Relaxed structures from a DFT study of the reaction O-H* + Ti(OiPr)4 → O-Ti(OiPr)3* + iPrOH (first ligand exchange) on hydroxylated wurtzite ZnO(10-10), with 3.0 terminal OH, 3.0 bridging OH and 3.0 H2O per nm²

They can include metastable forms and reference structures, such as a clean host or a free molecule. Learned potentials proposed many of the starting structures, and made any amorphous part.

A slab (C9H52O83TiZn64), relaxed in r2SCAN+rVV10 with the first 88 atoms held:
209
Lattice="12.9027 0 0 0 10.3924 0 0 0 32.5" pbc="T T F"
H 1.854 4.167 6.003
H 8.318 4.17 6.008
H 1.847 9.373 6
H 8.319 9.37 6.008
H 6.069 4.037 6.57
H 12.515 4.037 6.569
H 6.075 9.238 6.571
H 12.517 9.236 6.568
O 1.286 4.003 6.761
O 5.088 4.026 6.765
O 7.744 4.007 6.762
O 11.533 4.026 6.764
O 1.282 9.206 6.76
O 5.092 9.226 6.764
O 7.747 9.205 6.763
O 11.533 9.224 6.76
H 4.942 3.122 7.176
H 11.389 3.121 7.174
H 4.946 8.321 7.171
H 11.388 8.32 7.169
H 1.544 2.453 7.562
H 7.999 2.456 7.565
H 1.546 7.647 7.561
H 8.002 7.651 7.565
O 4.84 1.925 8.349
O 11.291 1.925 8.347
Zn 1.596 5.087 8.326
Zn 8.048 5.091 8.327
O 4.841 7.121 8.347
O 11.292 7.121 8.347
Zn 1.595 10.286 8.326
Zn 8.048 10.287 8.33
Zn 4.858 0.016 8.388
Zn 11.307 0.016 8.384
O 1.598 1.899 8.387
O 8.049 1.902 8.389
Zn 4.857 5.212 8.388
Zn 11.308 5.212 8.388
O 1.599 7.095 8.386
O 8.051 7.097 8.39
Zn 3.285 2.573 9.286
Zn 6.37 2.577 9.334
Zn 9.738 2.574 9.289
Zn 12.822 2.575 9.333
O 3.223 4.545 9.29
O 9.675 4.546 9.292
Zn 3.287 7.769 9.285
Zn 6.372 7.772 9.333
Zn 9.739 7.77 9.288
Zn 12.823 7.772 9.332
O 3.223 9.742 9.289
O 9.676 9.742 9.292
O 0.008 4.541 9.365
O 6.46 4.542 9.366
O 0.007 9.737 9.365
O 6.46 9.737 9.367
O 3.217 1.942 11.145
O 9.669 1.943 11.146
O 3.217 7.139 11.144
O 9.669 7.139 11.147
O 0 1.941 11.18
O 6.451 1.942 11.181
Zn 0.002 5.164 11.217
Zn 3.221 5.161 11.169
Zn 6.453 5.164 11.218
Zn 9.673 5.161 11.171
O 0 7.138 11.18
O 6.451 7.138 11.181
Zn 0.001 10.359 11.217
Zn 3.221 10.357 11.169
Zn 6.452 10.36 11.218
Zn 9.673 10.357 11.171
Zn 1.617 2.58 12.08
Zn 4.825 2.575 12.082
Zn 8.068 2.58 12.08
Zn 11.278 2.576 12.082
O 1.624 4.546 12.136
O 4.824 4.545 12.131
O 8.075 4.546 12.136
O 11.277 4.545 12.132
Zn 1.617 7.776 12.079
Zn 4.826 7.771 12.081
Zn 8.068 7.777 12.08
Zn 11.279 7.772 12.082
O 1.623 9.742 12.136
O 4.824 9.74 12.131
O 8.075 9.743 12.136
O 11.276 9.74 12.132
O 11.281 7.147 13.947
O 1.604 1.962 13.956
O 4.845 1.964 13.955
O 8.052 1.963 13.954
O 11.291 1.965 13.957
Zn 1.611 5.191 13.996
Zn 4.829 5.176 13.994
Zn 8.057 5.188 13.991
Zn 11.293 5.176 13.988
O 4.846 7.147 13.953
O 1.608 7.16 13.956
O 8.05 7.157 13.95
Zn 1.616 10.381 13.993
Zn 4.849 10.383 13.977
Zn 8.061 10.388 13.988
Zn 11.28 10.386 13.976
Zn 3.222 2.604 14.869
Zn 6.452 2.575 14.921
Zn 9.667 2.583 14.885
Zn 12.9 2.589 14.906
O 0.005 4.563 14.94
O 3.213 4.575 14.949
O 6.449 4.551 14.926
O 9.671 4.554 14.907
Zn 3.233 7.761 14.888
Zn 6.449 7.777 14.91
Zn 9.666 7.777 14.879
Zn 12.888 7.771 14.887
O 3.238 9.734 14.884
O 12.894 9.747 14.895
O 6.457 9.756 14.927
O 9.67 9.751 14.906
Zn 3.358 0.02 16.712
Zn 12.792 0.014 16.741
O 3.249 1.981 16.712
O 9.664 1.955 16.732
O 9.668 7.159 16.726
O 6.457 1.958 16.797
O 12.876 1.982 16.783
Zn 3.268 5.166 16.831
Zn 6.38 5.19 16.779
Zn 9.752 5.195 16.751
Zn 12.841 5.168 16.815
O 3.229 7.133 16.753
O 12.881 7.139 16.757
O 6.443 7.16 16.778
Zn 6.396 10.376 16.788
Zn 9.745 10.381 16.753
O 1.625 9.806 17.513
Zn 1.606 7.803 17.6
Zn 1.628 2.442 17.729
Zn 4.837 2.633 17.72
Zn 11.259 2.636 17.716
O 8.067 4.513 17.687
Zn 4.817 7.819 17.737
Zn 11.281 7.829 17.709
O 4.847 9.727 17.738
O 8.074 9.701 17.701
O 11.283 9.739 17.734
Zn 8.077 2.51 17.767
O 1.596 4.469 17.758
O 4.843 4.543 17.763
O 11.274 4.544 17.754
Zn 8.066 7.689 17.752
H 1.681 10.245 18.401
H 8.119 5.078 18.506
H 8.123 10.252 18.526
H 1.521 4.725 18.719
H 4.764 0.536 18.917
H 11.189 0.536 18.916
H 4.909 5.683 18.914
H 11.163 5.741 18.905
O 1.987 1.352 19.283
O 4.606 1.437 19.329
O 8.389 1.427 19.335
O 11.04 1.436 19.338
O 4.984 6.601 19.331
O 8.368 6.607 19.32
O 11.007 6.645 19.318
H 3.613 1.427 19.495
H 10.055 1.447 19.524
H 10.023 6.654 19.507
O 1.617 7.638 19.462
H 7.722 6.725 20.022
H 1.426 1.472 20.052
H 7.815 1.593 20.087
H 4.359 6.651 20.104
H 0.31 3.175 20.217
O 1.226 4.981 20.391
H 4.686 8.961 20.524
H 12.233 8.564 20.643
Ti 1.651 6.735 20.91
C 0.582 3.877 21.021
H 11.532 4.796 21.007
H 3.252 9.514 21.393
H 2.488 2.96 21.473
O 3.423 6.811 21.519
C 4.251 9.089 21.518
H 1.005 10.1 21.601
C 12.2 4.298 21.711
C 12.409 8.562 21.727
H 12.264 0.316 21.868
C 1.553 3.206 21.979
O 0.465 7.544 22.014
H 11.69 3.421 22.115
H 10.75 7.25 22.116
H 4.864 9.809 22.064
C 0.066 9.915 22.129
H 10.349 8.974 22.201
C 4.177 7.765 22.266
H 1.124 2.291 22.396
H 5.192 7.351 22.356
C 11.111 8.227 22.436
H 12.411 4.991 22.529
H 1.781 3.881 22.809
H 0.258 9.95 23.205
H 11.262 8.211 23.518
H 2.572 8.329 23.586
C 3.585 7.924 23.654
H 3.538 6.96 24.161
H 4.192 8.603 24.255

A slab (C9H52O83TiZn64), relaxed in r2SCAN+rVV10 with the first 88 atoms held:
209
Lattice="12.9027 0 0 0 10.3924 0 0 0 32.5" pbc="T T F"
H 1.854 4.167 6.003
H 8.318 4.17 6.008
H 1.847 9.373 6
H 8.319 9.37 6.008
H 6.069 4.037 6.57
H 12.515 4.037 6.569
H 6.075 9.238 6.571
H 12.517 9.236 6.568
O 1.286 4.003 6.761
O 5.088 4.026 6.765
O 7.744 4.007 6.762
O 11.533 4.026 6.764
O 1.282 9.206 6.76
O 5.092 9.226 6.764
O 7.747 9.205 6.763
O 11.533 9.224 6.76
H 4.942 3.122 7.176
H 11.389 3.121 7.174
H 4.946 8.321 7.171
H 11.388 8.32 7.169
H 1.544 2.453 7.562
H 7.999 2.456 7.565
H 1.546 7.647 7.561
H 8.002 7.651 7.565
O 4.84 1.925 8.349
O 11.291 1.925 8.347
Zn 1.596 5.087 8.326
Zn 8.048 5.091 8.327
O 4.841 7.121 8.347
O 11.292 7.121 8.347
Zn 1.595 10.286 8.326
Zn 8.048 10.287 8.33
Zn 4.858 0.016 8.388
Zn 11.307 0.016 8.384
O 1.598 1.899 8.387
O 8.049 1.902 8.389
Zn 4.857 5.212 8.388
Zn 11.308 5.212 8.388
O 1.599 7.095 8.386
O 8.051 7.097 8.39
Zn 3.285 2.573 9.286
Zn 6.37 2.577 9.334
Zn 9.738 2.574 9.289
Zn 12.822 2.575 9.333
O 3.223 4.545 9.29
O 9.675 4.546 9.292
Zn 3.287 7.769 9.285
Zn 6.372 7.772 9.333
Zn 9.739 7.77 9.288
Zn 12.823 7.772 9.332
O 3.223 9.742 9.289
O 9.676 9.742 9.292
O 0.008 4.541 9.365
O 6.46 4.542 9.366
O 0.007 9.737 9.365
O 6.46 9.737 9.367
O 3.217 1.942 11.145
O 9.669 1.943 11.146
O 3.217 7.139 11.144
O 9.669 7.139 11.147
O 0 1.941 11.18
O 6.451 1.942 11.181
Zn 0.002 5.164 11.217
Zn 3.221 5.161 11.169
Zn 6.453 5.164 11.218
Zn 9.673 5.161 11.171
O 0 7.138 11.18
O 6.451 7.138 11.181
Zn 0.001 10.359 11.217
Zn 3.221 10.357 11.169
Zn 6.452 10.36 11.218
Zn 9.673 10.357 11.171
Zn 1.617 2.58 12.08
Zn 4.825 2.575 12.082
Zn 8.068 2.58 12.08
Zn 11.278 2.576 12.082
O 1.624 4.546 12.136
O 4.824 4.545 12.131
O 8.075 4.546 12.136
O 11.277 4.545 12.132
Zn 1.617 7.776 12.079
Zn 4.826 7.771 12.081
Zn 8.068 7.777 12.08
Zn 11.279 7.772 12.082
O 1.623 9.742 12.136
O 4.824 9.74 12.131
O 8.075 9.743 12.136
O 11.276 9.74 12.132
O 8.053 7.155 13.949
O 1.599 1.963 13.956
O 4.839 1.966 13.957
O 8.046 1.963 13.953
O 11.288 1.963 13.956
Zn 1.613 5.191 13.996
Zn 4.83 5.177 13.993
Zn 8.057 5.187 13.99
Zn 11.299 5.175 13.99
O 4.847 7.148 13.951
O 11.289 7.146 13.951
O 1.608 7.16 13.959
Zn 1.613 10.381 13.992
Zn 4.847 10.386 13.976
Zn 8.059 10.388 13.986
Zn 11.281 10.383 13.976
Zn 3.217 2.606 14.869
Zn 6.447 2.576 14.92
Zn 9.664 2.58 14.881
Zn 12.896 2.593 14.903
O 6.449 4.552 14.927
O 9.674 4.551 14.903
Zn 3.235 7.764 14.886
Zn 6.451 7.78 14.904
Zn 9.669 7.773 14.876
Zn 12.893 7.765 14.9
O 3.235 9.737 14.884
O 9.668 9.746 14.9
O 12.892 9.742 14.896
O 6.454 9.759 14.926
O 0.01 4.568 14.952
O 3.216 4.577 14.951
Zn 3.346 0.023 16.711
Zn 12.783 0.013 16.737
O 9.646 1.945 16.726
O 3.234 1.986 16.715
Zn 9.755 5.188 16.747
O 9.672 7.151 16.724
Zn 9.734 10.371 16.747
O 6.441 1.962 16.798
O 12.862 1.98 16.778
Zn 3.279 5.175 16.83
Zn 6.38 5.197 16.777
Zn 12.853 5.162 16.833
O 3.24 7.14 16.751
O 12.899 7.136 16.782
O 6.448 7.165 16.768
Zn 6.389 10.379 16.787
O 1.613 9.814 17.517
Zn 1.618 7.811 17.614
Zn 1.612 2.452 17.723
Zn 4.822 2.648 17.713
Zn 11.24 2.621 17.71
O 8.068 4.512 17.684
O 11.275 4.529 17.748
Zn 8.067 7.683 17.749
Zn 4.823 7.831 17.732
Zn 11.277 7.81 17.714
O 4.838 9.742 17.741
O 8.065 9.696 17.699
O 11.274 9.721 17.725
Zn 8.064 2.511 17.763
O 1.614 4.477 17.774
O 4.849 4.556 17.773
H 1.665 10.268 18.399
H 8.126 5.082 18.501
H 8.11 10.25 18.522
H 1.626 4.727 18.74
H 4.722 0.55 18.909
H 11.155 0.499 18.882
H 4.964 5.718 18.947
H 11.167 5.715 18.918
O 1.909 1.365 19.292
O 8.358 1.418 19.327
O 11.007 1.398 19.312
O 4.567 1.451 19.325
O 5.097 6.638 19.332
O 8.377 6.601 19.315
O 11.019 6.62 19.327
H 3.586 1.445 19.514
H 10.024 1.414 19.504
H 10.037 6.635 19.523
O 1.839 7.678 19.47
H 1.262 1.455 19.997
H 7.708 6.704 19.998
H 7.786 1.588 20.081
H 12.628 3.356 20.082
H 4.549 6.738 20.158
O 1.7 5.034 20.438
H 4.941 9.12 20.467
H 12.367 8.454 20.604
Ti 1.939 6.828 20.942
H 2.025 3.125 21.058
C 12.826 3.588 21.131
H 3.454 9.687 21.23
C 1.377 3.968 21.332
H 12.179 4.424 21.412
C 4.462 9.312 21.429
H 1.068 10.105 21.517
O 3.693 7.026 21.577
H 12.293 0.245 21.738
H 12.553 2.715 21.728
C 12.547 8.499 21.686
H 5.025 10.097 21.938
O 0.652 7.542 22.007
C 0.132 9.893 22.04
H 10.963 7.117 22.136
H 10.463 8.815 22.138
C 4.4 8.049 22.273
H 5.422 7.673 22.427
C 11.267 8.127 22.41
C 1.673 4.356 22.773
H 2.721 4.641 22.89
H 1.038 5.191 23.087
H 0.305 9.981 23.115
H 1.472 3.517 23.441
H 11.416 8.171 23.491
H 2.732 8.645 23.497
C 3.757 8.29 23.627
H 3.728 7.367 24.207
H 4.316 9.039 24.192

A slab (C9H52O83TiZn64), relaxed in r2SCAN+rVV10 with the first 88 atoms held:
209
Lattice="12.9027 0 0 0 10.3924 0 0 0 32.5" pbc="T T F"
H 1.854 4.167 6.003
H 8.318 4.17 6.008
H 1.847 9.373 6
H 8.319 9.37 6.008
H 6.069 4.037 6.57
H 12.515 4.037 6.569
H 6.075 9.238 6.571
H 12.517 9.236 6.568
O 1.286 4.003 6.761
O 5.088 4.026 6.765
O 7.744 4.007 6.762
O 11.533 4.026 6.764
O 1.282 9.206 6.76
O 5.092 9.226 6.764
O 7.747 9.205 6.763
O 11.533 9.224 6.76
H 4.942 3.122 7.176
H 11.389 3.121 7.174
H 4.946 8.321 7.171
H 11.388 8.32 7.169
H 1.544 2.453 7.562
H 7.999 2.456 7.565
H 1.546 7.647 7.561
H 8.002 7.651 7.565
O 4.84 1.925 8.349
O 11.291 1.925 8.347
Zn 1.596 5.087 8.326
Zn 8.048 5.091 8.327
O 4.841 7.121 8.347
O 11.292 7.121 8.347
Zn 1.595 10.286 8.326
Zn 8.048 10.287 8.33
Zn 4.858 0.016 8.388
Zn 11.307 0.016 8.384
O 1.598 1.899 8.387
O 8.049 1.902 8.389
Zn 4.857 5.212 8.388
Zn 11.308 5.212 8.388
O 1.599 7.095 8.386
O 8.051 7.097 8.39
Zn 3.285 2.573 9.286
Zn 6.37 2.577 9.334
Zn 9.738 2.574 9.289
Zn 12.822 2.575 9.333
O 3.223 4.545 9.29
O 9.675 4.546 9.292
Zn 3.287 7.769 9.285
Zn 6.372 7.772 9.333
Zn 9.739 7.77 9.288
Zn 12.823 7.772 9.332
O 3.223 9.742 9.289
O 9.676 9.742 9.292
O 0.008 4.541 9.365
O 6.46 4.542 9.366
O 0.007 9.737 9.365
O 6.46 9.737 9.367
O 3.217 1.942 11.145
O 9.669 1.943 11.146
O 3.217 7.139 11.144
O 9.669 7.139 11.147
O 0 1.941 11.18
O 6.451 1.942 11.181
Zn 0.002 5.164 11.217
Zn 3.221 5.161 11.169
Zn 6.453 5.164 11.218
Zn 9.673 5.161 11.171
O 0 7.138 11.18
O 6.451 7.138 11.181
Zn 0.001 10.359 11.217
Zn 3.221 10.357 11.169
Zn 6.452 10.36 11.218
Zn 9.673 10.357 11.171
Zn 1.617 2.58 12.08
Zn 4.825 2.575 12.082
Zn 8.068 2.58 12.08
Zn 11.278 2.576 12.082
O 1.624 4.546 12.136
O 4.824 4.545 12.131
O 8.075 4.546 12.136
O 11.277 4.545 12.132
Zn 1.617 7.776 12.079
Zn 4.826 7.771 12.081
Zn 8.068 7.777 12.08
Zn 11.279 7.772 12.082
O 1.623 9.742 12.136
O 4.824 9.74 12.131
O 8.075 9.743 12.136
O 11.276 9.74 12.132
O 8.054 7.155 13.945
O 1.599 1.964 13.955
O 4.841 1.963 13.954
O 8.05 1.965 13.952
O 11.295 1.959 13.956
Zn 1.612 5.187 13.995
Zn 4.822 5.179 13.994
Zn 8.052 5.187 13.99
Zn 11.294 5.182 13.986
O 1.6 7.155 13.953
O 4.841 7.151 13.952
O 11.304 7.154 13.96
Zn 1.609 10.384 13.991
Zn 4.84 10.382 13.98
Zn 8.062 10.391 13.984
Zn 11.294 10.379 13.982
Zn 3.22 2.599 14.871
Zn 6.448 2.583 14.911
Zn 9.669 2.583 14.876
Zn 12.899 2.585 14.914
O 0.002 4.563 14.938
O 6.444 4.559 14.928
O 9.67 4.554 14.896
Zn 0.006 7.764 14.929
Zn 3.219 7.767 14.881
Zn 6.452 7.778 14.896
Zn 9.672 7.779 14.865
O 0 9.741 14.917
O 3.226 9.741 14.89
O 6.456 9.756 14.917
O 9.673 9.751 14.896
O 3.211 4.57 14.95
Zn 3.322 0.004 16.727
O 3.24 1.967 16.711
O 9.658 1.955 16.723
Zn 9.741 5.189 16.74
O 3.219 7.145 16.734
O 9.667 7.154 16.71
Zn 9.745 10.385 16.739
Zn 6.396 0.005 16.771
O 6.453 1.975 16.788
O 12.882 1.957 16.787
Zn 3.262 5.184 16.827
Zn 6.365 5.186 16.787
Zn 12.835 5.175 16.806
O 0.029 7.152 16.823
O 6.461 7.155 16.765
Zn 12.821 10.379 16.771
O 1.622 9.757 17.625
Zn 1.628 2.452 17.727
Zn 4.828 2.644 17.71
Zn 11.26 2.624 17.704
O 1.587 4.466 17.739
O 8.062 4.515 17.686
O 11.269 4.53 17.726
Zn 8.075 7.701 17.743
Zn 4.839 7.844 17.661
Zn 11.271 7.824 17.689
O 4.849 9.747 17.712
O 8.071 9.708 17.688
O 11.276 9.732 17.725
Zn 8.074 2.512 17.761
O 4.828 4.555 17.77
Zn 1.646 7.752 17.754
H 8.11 5.075 18.507
H 1.697 10.28 18.47
H 8.118 10.257 18.514
H 1.42 4.707 18.69
H 4.781 0.542 18.897
H 11.158 0.522 18.894
H 11.175 5.725 18.883
H 4.771 5.78 18.939
O 2.008 1.383 19.289
O 4.633 1.44 19.318
O 8.377 1.427 19.328
O 11.011 1.421 19.319
O 8.364 6.615 19.311
O 11.001 6.631 19.279
O 4.737 6.704 19.327
H 3.643 1.438 19.494
H 10.022 1.44 19.501
H 10.016 6.633 19.464
O 2.113 7.313 19.544
H 3.793 6.857 19.593
H 1.472 1.522 20.074
H 7.805 1.595 20.082
H 0.065 3.016 20.108
H 7.781 6.779 20.057
H 12.223 8.874 20.085
O 0.727 4.932 20.257
H 11.006 4.358 20.627
C 0.17 3.783 20.891
Ti 1.335 6.572 20.937
C 12.272 8.843 21.185
H 12.563 0.575 21.322
H 1.171 10.025 21.274
C 11.685 4.077 21.432
H 10.337 7.924 21.415
H 10.303 9.7 21.379
H 2.117 3.125 21.571
O 0.039 7.659 21.573
C 10.856 8.827 21.734
C 0.151 10.053 21.665
H 11.282 3.192 21.928
H 4.712 7.798 21.854
C 1.112 3.277 21.973
H 11.723 4.899 22.152
O 2.577 6.295 22.217
H 3.386 8.864 22.35
H 0.752 2.337 22.396
C 4.088 8.1 22.696
H 1.188 4.009 22.78
H 10.879 8.848 22.827
H 0.197 10.065 22.758
C 3.324 6.907 23.249
H 4.723 8.542 23.466
H 4.042 6.155 23.603
H 1.671 8.032 24.042
C 2.399 7.295 24.389
H 1.855 6.423 24.756
H 2.965 7.725 25.217

A slab (C9H52O83TiZn64), relaxed in r2SCAN+rVV10 with the first 88 atoms held:
209
Lattice="12.9027 0 0 0 10.3924 0 0 0 32.5" pbc="T T F"
H 1.854 4.167 6.003
H 8.318 4.17 6.008
H 1.847 9.373 6
H 8.319 9.37 6.009
H 6.069 4.037 6.57
H 12.515 4.037 6.569
H 6.075 9.238 6.571
H 12.516 9.236 6.568
O 1.286 4.004 6.761
O 5.088 4.026 6.765
O 7.744 4.007 6.762
O 11.533 4.026 6.764
O 1.282 9.206 6.76
O 5.092 9.226 6.764
O 7.748 9.205 6.763
O 11.533 9.224 6.76
H 4.942 3.122 7.176
H 11.389 3.121 7.174
H 4.946 8.321 7.171
H 11.388 8.32 7.169
H 1.544 2.453 7.562
H 7.999 2.456 7.565
H 1.546 7.647 7.561
H 8.002 7.651 7.565
O 4.84 1.925 8.349
O 11.291 1.925 8.347
Zn 1.596 5.087 8.326
Zn 8.048 5.091 8.327
O 4.842 7.121 8.347
O 11.292 7.121 8.347
Zn 1.596 10.286 8.326
Zn 8.048 10.287 8.33
Zn 4.858 0.016 8.388
Zn 11.308 0.016 8.384
O 1.598 1.9 8.387
O 8.049 1.902 8.39
Zn 4.858 5.212 8.388
Zn 11.308 5.212 8.388
O 1.599 7.095 8.386
O 8.051 7.097 8.39
Zn 3.285 2.573 9.286
Zn 6.37 2.577 9.334
Zn 9.738 2.574 9.288
Zn 12.822 2.575 9.333
O 3.223 4.545 9.29
O 9.675 4.546 9.292
Zn 3.287 7.769 9.285
Zn 6.372 7.772 9.333
Zn 9.739 7.77 9.288
Zn 12.823 7.772 9.332
O 3.223 9.742 9.289
O 9.676 9.742 9.292
O 0.008 4.541 9.365
O 6.46 4.542 9.366
O 0.007 9.737 9.365
O 6.46 9.737 9.367
O 3.217 1.942 11.145
O 9.669 1.943 11.146
O 3.217 7.139 11.144
O 9.669 7.139 11.147
O 0 1.941 11.18
O 6.451 1.942 11.182
Zn 0.002 5.164 11.217
Zn 3.221 5.161 11.169
Zn 6.453 5.164 11.218
Zn 9.673 5.161 11.171
O 0 7.138 11.18
O 6.451 7.138 11.181
Zn 0.001 10.359 11.217
Zn 3.221 10.357 11.169
Zn 6.452 10.36 11.218
Zn 9.673 10.357 11.171
Zn 1.617 2.58 12.08
Zn 4.825 2.576 12.082
Zn 8.068 2.58 12.08
Zn 11.278 2.576 12.082
O 1.624 4.546 12.136
O 4.824 4.545 12.131
O 8.075 4.546 12.136
O 11.277 4.545 12.132
Zn 1.617 7.776 12.079
Zn 4.826 7.771 12.081
Zn 8.068 7.777 12.08
Zn 11.279 7.772 12.082
O 1.624 9.742 12.136
O 4.824 9.74 12.131
O 8.075 9.743 12.136
O 11.276 9.74 12.132
O 8.054 7.157 13.948
O 11.29 7.153 13.949
O 1.601 1.962 13.954
O 4.838 1.959 13.954
O 8.051 1.962 13.952
O 11.294 1.959 13.957
Zn 1.611 5.189 13.992
Zn 4.838 5.183 13.984
Zn 8.058 5.189 13.989
Zn 11.291 5.181 13.982
O 1.607 7.16 13.957
O 4.839 7.155 13.954
Zn 1.614 10.385 13.992
Zn 4.835 10.379 13.984
Zn 8.062 10.387 13.989
Zn 11.294 10.38 13.985
Zn 3.218 2.591 14.879
Zn 6.447 2.576 14.91
Zn 9.67 2.581 14.877
Zn 12.901 2.573 14.92
O 0 4.55 14.918
O 3.224 4.565 14.916
O 6.451 4.552 14.921
O 9.672 4.553 14.901
Zn 3.224 7.774 14.893
Zn 6.45 7.782 14.899
Zn 9.67 7.777 14.876
Zn 12.895 7.784 14.893
O 3.222 9.747 14.915
O 0.003 9.761 14.933
O 6.452 9.759 14.923
O 9.675 9.75 14.904
O 3.219 1.959 16.723
O 9.661 1.952 16.725
Zn 9.75 5.192 16.744
O 9.669 7.156 16.723
O 6.443 1.963 16.787
O 12.891 1.957 16.801
Zn 3.308 5.192 16.773
Zn 6.382 5.189 16.775
Zn 12.822 5.188 16.773
O 3.236 7.16 16.756
O 6.454 7.159 16.761
O 12.873 7.159 16.758
Zn 3.306 10.389 16.762
Zn 6.381 10.383 16.783
Zn 9.752 10.379 16.751
Zn 12.83 10.379 16.799
Zn 8.068 2.509 17.749
Zn 4.818 2.636 17.704
Zn 11.261 2.63 17.706
O 1.613 4.497 17.651
O 8.069 4.512 17.681
O 11.28 4.539 17.735
Zn 1.603 7.699 17.71
Zn 8.067 7.692 17.745
Zn 4.842 7.832 17.717
Zn 11.27 7.822 17.714
O 1.622 9.699 17.693
O 4.838 9.74 17.745
O 8.068 9.703 17.688
Zn 1.623 2.499 17.757
O 4.842 4.547 17.752
O 11.28 9.735 17.754
H 1.617 5.051 18.476
H 8.12 5.079 18.499
H 1.673 10.196 18.547
H 8.111 10.252 18.514
H 11.138 0.537 18.911
H 4.75 0.552 18.924
H 4.914 5.733 18.933
H 11.158 5.728 18.907
O 8.353 1.43 19.325
O 10.984 1.441 19.325
O 1.977 1.459 19.33
O 4.604 1.456 19.331
O 1.584 6.574 19.259
O 5.031 6.648 19.329
O 8.363 6.606 19.312
O 11 6.627 19.327
H 3.614 1.471 19.513
H 9.995 1.456 19.503
H 10.014 6.636 19.511
H 12.885 4.407 19.965
H 7.697 6.72 19.997
H 1.431 1.648 20.098
H 7.764 1.594 20.067
H 4.39 6.755 20.091
H 12.854 0.062 20.43
Ti 1.61 7.128 20.925
H 11.326 8.576 20.933
H 12.276 3.101 20.989
C 0.053 3.957 20.958
O 1.068 8.851 20.969
H 1.079 3.606 21.113
C 0.126 9.841 21.324
O 3.431 7.006 21.369
C 11.712 9.207 21.736
H 11.607 5.381 21.828
C 12.608 4.977 22.03
O 0.613 6.062 21.98
H 10.974 9.979 21.962
H 1.687 0.717 22.118
H 4.721 4.901 22.296
C 0.713 0.324 22.42
H 5.112 7.35 22.456
H 0.048 1.161 22.643
C 4.104 6.943 22.621
H 11.856 8.584 22.623
C 4.215 5.493 23.06
H 3.216 5.078 23.213
H 3.297 8.832 23.287
H 0.852 10.132 23.332
C 12.642 4.376 23.425
H 11.894 3.586 23.52
H 0.724 3.946 23.627
C 3.387 7.806 23.647
H 2.384 7.411 23.834
H 4.775 5.409 23.993
H 12.437 5.141 24.175
H 3.929 7.814 24.595
